[WC] HfPtS4, atomically thin sheet: theoretical band gap = 0.81 eV
[LAK] rhombohedral Sc2AlBiO6 (No. 146), R3 order with 100% unlike pairs: theoretical band gap = 3.10 eV